Simulation summary

* Mo6RhPb [Pm-3]: MACE-MPA-0 (machine-learned potential) alloy formation enthalpy from the Pm-3n parent compounds Mo₃Rh and Mo₃Pb 19.96 meV/atom